Computed values

An O atom (of a hydroxyl; neighbours Ga at 1.86 Å (which has 5 O), In at 2.28 Å (5 O); H at 0.973 Å; 0.97 Å from the defect) at interstitial H (charge +1; as a hydroxyl; nearest metals Ga at 2.5 Å, In at 2.9 Å, In at 2.9 Å, Ga at 3.0 Å and Ga at 3.2 Å) in indium gallium oxide (amorphous, 1 In per 2 Ga) (broadening of 1 eV, energy axis shifted so the ZnO peak matches experiment) was studied in r2SCAN with half a core hole (remark: such values missed their lab check; a learned potential made the glass; the structure isn't a minimum in HSE06), where its onset of the O K-edge absorption (where the cross-section reaches 0.25 Mb) equals 534.06 eV, its centroid of the O K-edge absorption (over 528 to 548 eV) equals 539.95 eV, its peak energy of the O K-edge absorption (1st of 2 peaks) equals 535.3 eV and its peak energy of the O K-edge absorption (2nd of 2 peaks) equals 538.1 eV.
Within rev-vdW-DF2, the band of the skeletal bend at CH bonded to two C and Hf (mixed with the bend of CH bonded to two C and Hf; skeletal bend at Hf bonded to five C and three O; the higher in wavenumber of 2 such; 2 modes per cell) at the reacting site after the step O-Hf(C5H5)(NMe2)(OH)* + H2O → O-Hf(C5H5)(OH)2* + HNMe2 (earlier: HfCp(NMe2)3 binds at O-H and loses NMe2 as HNMe2, then H2O replaces the grafted group's NMe2 with OH, releasing HNMe2) on α-cristobalite SiO2(101) with 4.9 single silanols per nm² (1.6 nm² cell) (remark: such values missed their lab check in r2SCAN+rVV10; the product may have lower forms) is found to have a harmonic wavenumber (intensity-weighted mean) of 834 cm-1.
Within PBE0-D3(BJ) on r2SCAN+rVV10 geometries, the reaction Zn-O + CH3OH → Zn-OCH3 + H-O of one molecule with one Zn-O bond in a-Zn2SiO4 (one site picked for a low TS, d(Zn–O) = 3.34 Å, CN(attacked Zn) = 3 O, CN(leaving O) = 1 Si + 2 Zn, angles to the bond at O = 65°, 113°, 139°) (remark: a learned potential made the glass) is found to have a calculated gap of the cell at Γ (before the molecule comes) of 4.80 eV.
Within rev-vdW-DF2, H2O2(ads) → 2 OH(ads) on Ir(111) with 7.8 preadsorbed Cl atoms per nm² (cell cross-section 1.03 nm^2) (remark: the saddle has no imaginary mode on a rigid slab; the layer rearranges into a higher form than its reference, and a lower one may exist; the search may have missed a lower arrangement of the layer; the saddle is mainly another motion than the bond's breaking) is found to have a O-O distance in the transition state (breaking bond) of 1.50 Å, a net Bader charge on the adsorbate in the transition state of 0.07 e and a zero-point correction to the forward barrier of -0.02 eV.
a single W adatom on bare NiAl(110) was studied in r2SCAN+rVV10, where its distance to the nearest Ni atom (at the easiest hop's saddle) equals 2.20 Å, its height above the clean surface's outermost atom (at the easiest hop's saddle) equals 1.65 Å, its Bader charge (at the easiest hop's saddle) equals -0.71 e and its magnitude of its Hirshfeld spin moment (at the easiest hop's saddle) equals 1.48 μB.
Within transition-state theory on r2SCAN+rVV10, the etch step (*Si)Ge(OH)3 + H2O(g) → *SiH + Ge(OH)4(g) (H2O breaking the last Ge-Si back bond; once the site has reacted with 2 H2O) on Si0.5Ge0.5(100)-(2×1), with one H on each dimer atom (at the Ge that starts bonded to O at 1.78, O at 1.79, O at 1.80 and Si at 2.39 Å, whose 2.39 Å bond breaks, 1.22 nm² cell) (remark: this method missed its lab check on barriers; a lower path may exist; one random arrangement of the alloy) is found to have a log10 of the rate of crossing the barrier in s⁻¹ (from the gas at 1 Torr, per free site, 25 °C) of -23.2, a log10 of the rate of crossing the barrier in s⁻¹ (from the gas at 1 Torr, per free site, 250 °C) of -12.5, a log10 of the rate of crossing the barrier in s⁻¹ (from the gas at 1 Torr, per free site, 600 °C) of -6.7, a log10 of the rate constant of crossing the barrier in s⁻¹ (from the adsorbed state, 25 °C) of -20.6, a log10 of the rate constant of crossing the barrier in s⁻¹ (from the adsorbed state, 250 °C) of -6.8 and a log10 of the rate constant of crossing the barrier in s⁻¹ (from the adsorbed state, 600 °C) of 0.5.
Within HSE06 (partly with r2SCAN force constants) + T-matrix and Boltzmann transport, a carbon substitutional on oxygen (CO) in β-Ga2O3 (threefold O site with two tetrahedral Ga neighbors, charge -1, 1 unpaired electron(s), no free-carrier scattering, 1×10²⁰ cm⁻³, direction-averaged) (remark: the same calculation in r2SCAN missed its lab check on dopants that give free carriers; the defect's scattering is probably a little low; leaves out scattering by the defect's spin or reorientation) is found to have a lattice thermal conductivity at 300 K (free paths limited by boundaries to 20 nm) of 5.34 W/(m K), a lattice thermal conductivity at 300 K (free paths limited by boundaries to 100 nm) of 8.49 W/(m K) and a lattice thermal conductivity at 300 K (free paths limited by boundaries to 1000 nm) of 12.7 W/(m K).
Within r2SCAN, a Zn atom (bonded to 5 O; to 4 O without the defect; 3.22 Å from the defect) at an O vacancy holding one H (charge -1; as H on metal; the missing O was bonded to 3 In; nearest metals In at 1.8 Å, In at 2.0 Å, In at 3.0 Å, In at 3.5 Å and Zn at 3.5 Å) in indium zinc oxide (amorphous, 2 In per 1 Zn) (remark: not checked against measurements; a learned potential made the glass; it may ionize in a larger cell; metals trap two of the electrons, and in HSE06 such forms are almost never as stable as charge +1; includes a lasting rearrangement of the glass; without the cell's charged background, about 0.2 eV higher per unit of positive charge; with the core hole its sign may differ) is found to have an initial-state Zn 1s binding-energy shift (relative to its element's mean in the defect-free film) of 0.34 eV and an initial-state Zn 1s binding-energy shift (relative to the same atom without the defect) of -0.30 eV.
perovskite BaTiO3 with 4 Ba replaced by Bi and 4 Ti by Sc in a supercell of 8 formula units (Cc (No. 9), one stress-free SQS cell, pseudocubic setting with a ≤ b ≤ c) was studied in PBEsol (remark: the same calculation in r2SCAN+rVV10 missed its lab check; the cell is polar, so this may be a frozen ferroelectric's response), where its soft-mode frequency along a equals 125 cm-1, its soft-mode frequency along b equals 125 cm-1, its soft-mode frequency along c equals 177 cm-1, its soft-mode share of the ionic permittivity along a equals 0.18, its soft-mode share of the ionic permittivity along b equals 0.18 and its soft-mode share of the ionic permittivity along c equals 0.08.
The magnesium–carbon complex (MgB–CB) in h-BN (at the measured lattice, charge +1, spin 1/2, about C1 symmetry, nucleus: N with 3 B at 1.44 to 1.45 Å, 2.41 Å from the atom with the most spin) was studied in DD-PBE0 on HSE06 geometries, where its isotropic ¹⁴N hyperfine coupling a equals 6.97 MHz, its axial ¹⁴N hyperfine coupling b (A∥ = a + 2b) equals 2.22 MHz, its quadrupole coupling eQVzz/h of ¹⁴N equals 0.20 MHz and its net spin on the atom (in its Voronoi cell) equals 0.035 electrons.
Within harmonic transition-state theory on rev-vdW-DF2, CH2CNCCH(ads) → CHCN(ads) + CH2C(ads) on mixed-terminated (Co/Si) CoSi2(110) (remark: this method missed its lab check on barriers; the barrier may be far too high, as the path may not begin at the reactant's lowest pose) is found to have a log10 of the forward rate constant in s⁻¹ (200 °C) of -2.3, a log10 of the forward rate constant in s⁻¹ (300 °C) of 0.6, a log10 of the forward rate constant in s⁻¹ (400 °C) of 2.6, a log10 of the backward rate constant in s⁻¹ (300 °C, per site at unit coverages) of 2.4 and a log10 of the reaction probability per collision from the gas (300 °C) of 0.0.
Within RPBE on r2SCAN geometries, a gallium substitutional on silicon (GaSi) in orthorhombic Si2Ti in Cmcm, No. 63 (energetically preferred site among the inequivalent ones) (remark: not checked against measurements) is found to have a solution energy (against bulk Ga and bulk Si) of 0.07 eV.
interstitial H in amorphous In-Si oxide (In:Si = 14:1) (charge +1, as a hydroxyl whose O is bonded to In at 2.18 Å, In at 2.21 Å, In at 2.44 Å, with the next O 2.48 Å from H) was studied in r2SCAN (remark: a learned potential made the glass; this method's wavenumbers just missed their lab check), where its harmonic O-H stretch wavenumber equals 3754 cm-1, its O-H bond length equals 0.965 Å and its Bader charge of H equals 0.56 e.
a single O atom inserted into amorphous Ni50Zr50 (mean of the supercells, without zero-point correction) was studied in PBEsol on rescaled r2SCAN geometries (remark: not checked against measurements; a site's energy may be too low, if the glass itself settled; a most stable site has a host atom moved to another place, and a lower one may have been missed; for H in metallic glasses such barriers are mostly above the measured ones; a learned potential made the glass), where its activation energy of diffusion equals 1.69 eV.
cubic RuSi in Pm-3m, No. 221 (sheared along [1-11] on (110), cell otherwise free to relax) was studied in r2SCAN (remark: past the first instability in r2SCAN), where its true shear stress (at 14% shear strain) equals 17.1 GPa, its true shear stress (at 17.5% shear strain) equals 18.8 GPa, its true shear stress (at 19.8% shear strain) equals 19.0 GPa, its true shear stress (at 21% shear strain) equals 18.9 GPa, its true shear stress (at 22.8% shear strain) equals 18.6 GPa and its true shear stress (at 24.5% shear strain) equals 18.1 GPa.
Within r2SCAN ΔSCF on r2SCAN+rVV10 geometries, an O atom (bonded to C, and to Zn of the surface) of intact adsorbed acetic acid on bare zinc-blende ZnS(110) (coverage 0.82 per nm²) (remark: its lab check passed, but had no case like this) is found to have a core-level O 1s binding energy (from the vacuum level of the adsorbate-free surface, calibrated to one measured line) of 538.08 eV.
Within HSE06 on r2SCAN+rVV10 geometries, rock salt-type Al0.67Sc0.33N:Ca,Si (2.08% Ca, 2.08% Si, relative to all cations) (fully relaxed Al30Sc16SiCaN48 supercell, one special quasi-random structure) (remark: this method missed its lab check) is found to have a calculated band gap (counting any defect levels) of 2.4 eV.
Interstitial N next to a vacancy of Zr in ZrAl in Cmcm (in a hole beside the vacant site) was studied in PBEsol (remark: not checked against measurements), where its formation energy relative to that of another arrangement of the same pair equals -0.58 eV, its formation energy relative to that of N's most stable site (extreme Zr-rich limit, where a native defect costs no energy) equals 3.24 eV, its formation energy relative to that of N's most stable site (extreme Al-rich limit, where a native defect costs no energy) equals 2.10 eV and its formation energy relative to that of N's most stable site (chemical potentials midway between their two extremes) equals 2.67 eV.
Within transition-state theory with Eckart tunneling on r2SCAN-D4//ωB97X-D3(BJ), the homogeneous gas reaction in which TaH2Br3 and SiH4 swap ligands to yield TaH3Br2 and SiH3Br (remark: not checked against measurements) is found to have a log10 of the rate constant in cm³ molecule⁻¹ s⁻¹ (100 °C, high-pressure limit) of -25.2, a log10 of the rate constant in cm³ molecule⁻¹ s⁻¹ (200 °C, high-pressure limit) of -22.7, a log10 of the rate constant in cm³ molecule⁻¹ s⁻¹ (300 °C, high-pressure limit) of -21.0 and a log10 of the rate constant in cm³ molecule⁻¹ s⁻¹ (400 °C, high-pressure limit) of -19.8.
Within r2SCAN on HSE06 geometries, Co on Zr's site in monoclinic ZrO2 in P21/c (charge -2, spin 3/2, about C1 symmetry, nucleus: Zr with 7 O at 1.97 to 2.34 Å, 3.85 Å from the atom with the most spin) (remark: not checked against measurements) is found to have a quadrupole coupling eQVzz/h of ⁹¹Zr of -23.0 MHz.
Within HSE06, an unsaturated bond on a Ga atom bonded to three As atoms, close to the interface of HfO2 on GaAs(110) (1.0 Å into the GaAs from interface 1, the upper (110) face of GaAs against HfO2, total charge +1, reaction: Ga-H + H on an anion → bare Ga + H2) (remark: one path at one site in one model; the reactants have a lower arrangement; not checked against measurements) is found to have an energy of the initial state relative to the neutral dangling bond alone, H2 in the gas and a hole at the valence edge of GaAs of -1.10 eV.
Be on Si's site next to S on C's site in 4H-SiC in P63mc (4H polytype, charge 0, on the C site with 4 Si at 1.89 Å and the Si site with 4 C at 1.89 to 1.90 Å, atom: S with 1 Be at 2.12 Å and 3 Si at 2.16 to 2.17 Å, part of the defect) was studied in PBEsol ΔSCF on r2SCAN geometries (remark: such values missed their lab check, which had only other elements), where its core-level S 2p binding-energy shift (relative to S on C's site at charge +2) equals -1.26 eV.
The fluorine–beryllium complex (F(i)–Be(Ga)) in wurtzite GaN in P6_3mc, No. 186 (ground-state structure at each charge state q) was studied in r2SCAN (remark: not checked against measurements), where its relaxation volume (charge -1, Fermi level at the valence band top) equals 4.3 Å³, its relaxation volume (charge -1, Fermi level at the conduction band bottom) equals -1.5 Å³, its slope of the formation energy with tensile biaxial strain in the (001) plane (charge -1, Fermi level at the valence band top) equals 122 meV/%, its slope of the formation energy with tensile strain under uniaxial stress along [100] (charge -1, Fermi level at the valence band top, minimum over orientations) equals 30 meV/% and its slope of the formation energy with tensile strain under uniaxial stress along [100] (charge -1, Fermi level at the valence band top, maximum over orientations) equals 47 meV/%.
gaseous InMe2(SiMe3) (name: dimethyl(trimethylsilyl)indium) was studied in binary-encounter-Bethe (BEB) theory on G0W0 levels//ωB97X-D3(BJ) (remark: not checked against measurements), where its total electron-impact ionization cross section at 10 eV equals 0.582 Å², its total electron-impact ionization cross section at 12 eV equals 1.65 Å², its total electron-impact ionization cross section at 15 eV equals 4.41 Å², its total electron-impact ionization cross section at 20 eV equals 10.3 Å², its total electron-impact ionization cross section at 30 eV equals 18.2 Å² and its total electron-impact ionization cross section at 50 eV equals 24.2 Å².